Computed values

crystal; space group; system; method; ionization potential [eV]
Rb4CdBr6(10-11) slab; R-3c, no. 167; terminated by Br over half a layer of Rb and Rb, from the bulk band edges; HSE; 6.24
In2AlSb3(100) slab; I-4m2, no. 119; terminated by In2AlSb3 over In2AlSb3, from the bulk band edges; r²SCAN+rVV10; 4.80
Mg3ZnO4(001) slab; Pmmm, no. 47; terminated by half a layer of ZnO over MgO, from the bulk band edges; r²SCAN; 5.70
rock-salt LaN(311) slab; -; terminated by half a layer of La over N, from the bulk band edges; HSE; 2.47
BaSnF6; R-3; (01-12) surface, ending in F over F, from the bulk band edges; r²SCAN; 9.98
tilasite (CaMg(AsO4)F); -; (100) slab, terminated by O over O and CaMgAsF, from the bulk band edges; r²SCAN; 7.85
CaSb2F8; C2/m; (20-1) surface, ending in F over F, from the bulk band edges; HSE; 6.99
Sr3CaCu4O8; Pmmm; (010) surface, ending in Sr3CaO4 over Cu4O4, from the bulk band edges; r²SCAN; 2.80
YAgZrS4(001) slab; Imma, no. 74; terminated by Zr2S4 over Ag, from the bulk band edges; HSE; 6.24
HgCdSe2(010) slab; Pmn2_1, no. 31; terminated by HgSe over HgSe, from the bulk band edges; HSE; 5.94
LiSrN(001) slab; P4_2/mmc, no. 131; terminated by half a layer of LiN over Sr, from the bulk band edges; HSE; 1.99
Cd2OS; I-42d; (101) surface, ending in half a plane of Cd over S, from the bulk band edges; r²SCAN; 6.06
Ba2TiGe2O8; P4bm; (110) surface, ending in GeO over 2 O, from the bulk band edges; r²SCAN; 6.86
Sr2GaWO6; P21/c; (10-2) surface, ending in half a plane of Ga over O, from the bulk band edges; HSE; 3.78
CdSO4; Cmcm; (112) surface, ending in O over O and O, from the bulk band edges; r²SCAN; 8.19
Y6MnSi2S14(10-10) slab; P3, no. 143; terminated by S over S and Y, from the bulk band edges; r²SCAN; 5.58